{"compound": "manganese metagermanate", "space_group": "R32", "method": "LDA", "remark": "not the ground state", "net magnetization [Bohr magnetons per atom]": 1.00}
{"compound": "barium gadolinium sulfide BaGdS2", "space_group": "R-3m", "system": "-3.6% biaxial (0001) strain at constant perpendicular cell length", "method": "PBEsol", "net magnetization [Bohr magnetons per atom]": 1.73}
{"compound": "dicalcium manganate", "space_group": "I4/mmm", "system": "lattice fixed to that of Ca2TaO4", "method": "HSE06", "net magnetization [Bohr magnetons per atom]": 0.43}
{"compound": "TiN", "space_group": "P-6m2", "method": "r2SCAN", "net magnetization [Bohr magnetons per atom]": 0.38}